Simulation summary

Within LDA, V<sub>2</sub>SbAsS<sub>6</sub> (space group Cm, #8) (remark: doubtful: it includes the strain energy of another functional's geometry) is found to have an enthalpy of formation of -0.49 eV atom⁻¹.
Pd3Ni4 (space group R-3m) (spins ferromagnetic) was studied in RPBE (remark: doubtful: it includes the strain energy of another functional's geometry), where its enthalpy of formation equals 0.07 eV atom⁻¹.
Within PBE+D3(BJ), Tl<sub>2</sub>Ga<sub>2</sub>Se<sub>3</sub>Te (space group P3m1, #156) is found to have an enthalpy of formation of -0.28 eV atom⁻¹.
Mo<sub>4</sub>SeTe<sub>7</sub> (space group P3m1, #156) was studied in LDA, where its enthalpy of formation equals -0.36 eV atom⁻¹.
Ba<sub>2</sub>CeZrO<sub>6</sub> (space group P4/mmm, #123) was studied in PBEsol, where its enthalpy of formation equals -3.28 eV atom⁻¹.
LaNbO4 (space group P-4m2) was studied in MS2, where its enthalpy of formation equals -2.91 eV atom⁻¹.
Within r2SCAN, PtNi<sub>3</sub>Al<sub>4</sub> (space group R3, #146) (remark: doubtful: it includes the strain energy of another functional's geometry) is found to have an enthalpy of formation of -0.75 eV atom⁻¹.
rhombohedral Bi1 Fe2 O6 Ti1 (space group R3) was studied in rSCAN (remark: doubtful: it includes the strain energy of another functional's geometry), where its enthalpy of formation equals -1.91 eV atom⁻¹.
NbSi<sub>7</sub>C<sub>4</sub>Ge<sub>4</sub> (space group P3m1, #156) was studied in PBE (remark: doubtful: it includes the strain energy of another functional's geometry), where its enthalpy of formation equals 0.22 eV atom⁻¹.
Within r2SCAN, brookite titania (space group Pbca, #61) (remark: doubtful: it includes the strain energy of another functional's geometry) is found to have an enthalpy of formation of -3.36 eV atom⁻¹. In the lab, it shows a formation enthalpy of -941.8 kJ/mol, or -3.254 eV/atom (brookite, 298 K).
Within PBEsol, In7P (space group P-6m2) is found to have an enthalpy of formation of 0.11 eV atom⁻¹.
Pd3Ag2CuSn2 (space group Pmm2) was studied in r2SCAN, where its enthalpy of formation equals -0.22 eV atom⁻¹.
Al<sub>2</sub>NP (space group P3m1, #156) was studied in r2SCAN, where its enthalpy of formation equals -0.81 eV atom⁻¹.
Within PBEsol, Zr<sub>2</sub>CN (space group C2/c, #15) is found to have an enthalpy of formation of -1.63 eV atom⁻¹.
Zn<sub>7</sub>S<sub>4</sub>Se<sub>3</sub> (space group R3m, #160) was studied in PW91 (remark: doubtful: it includes the strain energy of another functional's geometry), where its enthalpy of formation equals -0.78 eV atom⁻¹.
Ag<sub>2</sub>CdPb (space group Fm-3m, #225) was studied in PBEsol, where its enthalpy of formation equals 0.10 eV atom⁻¹.